{"formula": "an extra V atom in amorphous Si3N4", "case": "charge +3, mean over cells' lowest sites", "xc": "DFT-r2SCAN", "remark": "this method missed its lab check; a learned potential made the glass; the guest binds to a flaw of the glass in some cells", "distance from V to its nearest atom [Å]": 1.91}